Crystal  Space group  Functional  Remark  Result
CsBrF2  R-3m, No. 166  GGA-PBEsol  without LO-TO splitting  ω_max(Γ) 449 cm⁻¹
NaScCdH6  P-6, No. 174  GGA-PBEsol  -  bulk modulus B_0 45 GPa